Calculated properties

GeSb2S4 (R3m), on the lattice of GeSb2Se4
functional: rVV10
⟨d_NN⟩: 2.738 Å
average distance from the S site to the atoms in its nearest-neighbour shell: 2.817 Å

Ta2W3CN4 (P-6m2), +2% biaxial strain in the (11-20) plane, other dimensions held
functional: DFT (r2SCAN)
⟨d_NN⟩: 2.207 Å
shortest Ta–neighbor distance in the first coordination shell: 2.235 Å
longest Ta–neighbour distance in the first coordination sphere: 2.371 Å

corundum V2O3 (R-3c), +1.5% shear strain between [11-20] and [1-100]
functional: DFT (PBEsol)
⟨d_NN⟩: 1.946 Å
shortest V–neighbor distance in the first coordination shell: 1.945 Å
longest V–neighbour distance in the first coordination sphere: 2.018 Å

LiGaO2 (P4_12_12), at the lattice parameters of LiInO2
functional: DFT (PBEsol)
⟨d_NN⟩: 1.953 Å
average distance from the Ga site to its 4 nearest neighbors: 1.900 Å